Calculations on Al2Co3Cu (No. 99) (biaxial ε∥ = +1.5%, (001) plane) with OFR2 yield an atomic volume of 11.5 Å3/atom. With PBEsol, we obtain for S2TeZn3 (No. 44) an electron effective mass m* of 0.13 m₀. Calculations on Pb2SnSSe2 (P-3m1) with PET-MAD-S 1.6 (machine-learned potential) yield a formation enthalpy of -0.60 eV atom⁻¹. Calculations on CaLaPt2Zn2 (No. 164) with r2SCAN yield a frequency of the lowest Γ-point optical mode (negative values denote imaginary frequencies) of 59.52 cm⁻¹. With PBEsol, we obtain for germanium(IV) sulfide (No. 43) (shear strain of +1.5% between the [001] and [010] directions) a frequency of the lowest Γ-point optical mode (negative values denote imaginary frequencies) of 29.01 cm⁻¹, an average high-frequency dielectric constant of 4.749 and a zero-frequency electronic refractive index (directional average) of 2.179. Experiment gives unstrained GeS2 (orthorhombic, Fdd2) a refractive index of 2.3 (single crystal, greatest principal value, yellow light). With HSE06, we obtain for wolframite indium orthotantalate a theoretical electronic band gap of 5.32 eV. Calculations on CsScTe2 (P63/mmc) with MACE-MPA-0 (machine-learned potential) yield a C44 of 16.10 GPa, a Poisson's ratio from the Hill-averaged bulk and shear moduli of 0.263, a polycrystalline longitudinal sound velocity of 3.150 km/s, a polycrystalline shear wave velocity of 1.785 km/s and a Debye characteristic temperature from elastic data of 178.1 K. Calculations on BaSbAs (P21/m) with SevenNet-0 (machine-learned potential) (remark: without LO-TO splitting) yield a top zone-centre optical mode of 164 cm⁻¹. With MACE-MPA-0 (machine-learned potential), we obtain for AgCuSSe3SiSr (No. 1) (remark: without LO-TO splitting) a top zone-centre optical mode of 439 cm⁻¹. With r2SCAN, we obtain for CuGa2HfPd (No. 119) a calculated density of 10.18 g cm⁻³, an average nearest-neighbor distance ⟨dNN⟩ of 2.516 Å, a lattice parameter a of 3.827 Å, a c-axis length of 10.87 Å and a mean bond length between the Ga site and its 5 nearest neighbours of 2.435 Å. With PBEsol, we obtain for CaCdF4 (I41/amd) (on the lattice of CaZnF4) (remark: without LO-TO splitting) a top zone-centre optical mode of 409 cm⁻¹. With HSE06, we obtain for AlCo2Ni (No. 123) (P = 6 GPa) a theoretical electronic band gap of 0.00 eV.